Computed values

Calculations on a (100)-oriented surface of MnNi4Ge (space group C2/m, monoclinic) (7.5 Å thick film) with DFT (PBEsol) yield a surface formation energy of 2.49 J/m^2.
Calculations on a (100)-oriented surface of ordered Cd0.4Hg0.6Te (space group Imm2, orthorhombic) (9.2 Å thick film) with BEEF-vdW (remark: doubtful: it includes the strain energy of another functional's geometry) yield a surface formation energy of 0.18 J/m^2.